First-principles data

At the r2SCAN meta-GGA level, Al(SO₄)(OH) in C2/c shows a H quadrupolar coupling magnitude of 0.286 MHz, a highest NQR transition frequency for H of 0.223 MHz, an electric field gradient V_zz at S of 1.35 ×10²¹ V/m², an electric field gradient asymmetry η at the sulfur nucleus of 0.99, a S quadrupolar coupling magnitude of 2.27 MHz and a highest NQR transition frequency for S of 1.31 MHz.